First-principles data

At the PBE+D3(BJ) level, As-site Ge in ordered AlP0.75As0.25 [No. 160] (1/4 substitution) shows a substitution energy of 1.8 eV.
According to rev-vdW-DF2, the (110) face of ordered In0.5Al0.5N [No. 122] (slab thickness = 10.0 Å) has an EA of 4.5 eV.